Simulation summary

compound & space group & functional & remark & energy of mixing from V3Cr2Al and V3Mo2Al in the P4/mmm structure [meV/atom] \\
\hline
tetragonal AlCrMoV$_{3}$ & I4/mmm & DFT (LDA) & doubtful: it includes the strain energy of another functional's geometry & 15.73 \\